First-principles data

Mn2CoSn (space group F-43m), Ni substituting for Mn (next to 4 Co and 4 Mn), 1 in 16 by DFT-HSE06 → density of states within about 0.4 eV of the Fermi level 0.247 states/eV per atom, spin polarisation near the Fermi level 2.73 %, net spin moment of the cell 68.97 μB, largest spin moment on one atom 3.932 μB